compound & case & method & remark & log10 of net reaction events per site per second at 150 °C, disregarding competing reactions & log10 of net reaction events per site per second at 250 °C, disregarding competing reactions & log10 of net reaction events per site per second at 350 °C, disregarding competing reactions & log10 of net reaction events per site per second at 450 °C, disregarding competing reactions \\
\hline
hydroxylated monoclinic HfO2(-111), with 2.3 terminal OH and 2.3 bridging OH per nm² & reaction O-H* + RuO4 → O-RuO3(OH)*, 1.31 nm² cell, gas at 10 Pa & transition-state theory on HSE06-D3(BJ)//r2SCAN+rVV10 & r2SCAN+rVV10 missed its lab check on sticking probabilities; a lower path may exist; other bonds change too; the adsorbed and transition states count from slightly different forms of the surface; the product can fall back, so it assumes a further step that takes 1 s; the reference surface relaxed to a lower form; the surface rearranged as it relaxed & -5.7 & -7.2 & -8.2 & -8.9 \\